First-principles data

DFT-r2SCAN predicts that dilute-limit S incorporation in L12 scandium trialuminide (remark: it replaces Al) has an E_sol at the solubility limit of 3.11 eV and a volume change of 1.2 Å³ per solute atom.
r2SCAN+U gives the (01-11) face of Ba3 O9 Ta2 V1 (space group P-3m1) (Ta2VO6-terminated, with Ba3O3 beneath, from the bulk band edges) (remark: The ionisation energy lies outside the usual range, so it may be wrong) an ionization potential (IP) of 3.71 eV.
r2SCAN+U gives the (0001) face of Al1 F6 In1 V1 (space group P312) (terminated by a half-occupied layer of In, with 3 F beneath) a perpendicular relaxation of the outermost indium atoms away from the slab's central plane of -0.43 angstrom.
DFT-r2SCAN predicts that B on C's site next to B on C's site in 3C-SiC (space group F-43m) (remark: at or just beyond a band edge in HSE06) has an E(4+/1+) - E_VBM of -0.55 eV.
DFT-HSE06 predicts that a Ge-on-Y substitution in cubic yttrium(III) oxide has an E(1+/1-) - E_VBM of 3.65 eV and an E_CBM - E(1+/1-) of 2.01 eV.
r2SCAN with HSE06 band edges gives an Al-on-Be substitution in Be2 Cd1 Se3 (space group Fdd2) (Wyckoff position 8a (0, 0, 0.5)) an unpaired electron count at charge +1 of 0.00, an unpaired electron count at charge 0 of 1 and an unpaired electron count at charge -1 of 0.00.
r2SCAN+rVV10 gives Hf1 I6 In2 (space group R-3) a monolayer electron affinity χ of 3.75 eV, a layer thickness d (between outermost atomic centres) of 3.30 angstrom, a layer strain upon isolation from the bulk of -0.3 %, a centre-to-centre layer separation in the crystal of 6.43 angstrom and a min. interlayer contact length of 4.03 angstrom.
DFT-r2SCAN predicts that the (210) face of aluminum nitride (space group Fm-3m) (AlN-terminated, with AlN beneath) has a lowest empty surface level below the bottom of the conduction band of 2.48 eV and an azimuthally averaged tensile surface stress of 2.3 N/m.
r2SCAN with HSE06 band edges predicts that antisite In on the Rb sublattice in In5 Rb1 S8 (space group C2/m) (remark: further charges may be stable) has a zero-phonon line for electron capture in charge state +1 of 1.30 eV and a reorganization energy for electron capture by the q = +1 defect of 1.17 eV.
r2SCAN with HSE06 band edges gives a Eu-on-Hg substitution in Be1 Hg1 Se2 (space group I-42d) a zero-phonon line for electron capture in charge state +1 of 1.32 eV, a reorganization energy for electron capture by the q = +1 defect of 0.25 eV, an average phonon energy ⟨ħω⟩ for electron trapping at a defect of charge +1 of 21 meV, a classical nonradiative multiphonon (NMP) barrier for electron capture in charge state +1 of 1.17 eV, a vertical emission energy for radiative electron capture by the +1 state of 1.08 eV and an emission bandwidth at 300 K for electron capture by a center of charge +1 of 0.27 eV.
DFT-r2SCAN gives the (10-11) face of Ba6 Ni1 Pd1 (space group P-31c) (terminated by a half-occupied layer of Ni, with Ba beneath) a surface energy σ of 0.40 J m⁻².
r2SCAN+rVV10 gives a neutral Te vacancy in 1T-silicon ditelluride (Te-rich regime) a defect formation energy without geometry optimisation of 1.21 eV.
r2SCAN+rVV10 predicts that the (100) face of C2H6K3O8P (space group P-1) (H-terminated, with a half-occupied layer of O and K beneath, from the bulk band edges) has an ionization potential (IP) of 5.14 eV.
r2SCAN+rVV10 with HSE06 band edges predicts that a S vacancy in S3 Sb1 Tl3 (space group R3m) (remark: further charges may be stable) has a FWHM at 300 K of the luminescence from hole capture by a centre of charge 0 of 0.32 eV.
PBE0 gives a complex of a La-on-Hf substitution and a Mg-on-Hf substitution in HZO (space group Pc) (ordered alloy) an E(0/1-) - E_VBM of 1.30 eV and an E(1-/3-) - E_VBM of 2.10 eV.
DFT-HSE06 gives a N-on-Se substitution in Cd5 S4 Se1 (space group R3m) (remark: further charges may be stable) an E(0/1-) - E_VBM of 0.44 eV and an E_CBM - E(0/1-) of 1.28 eV.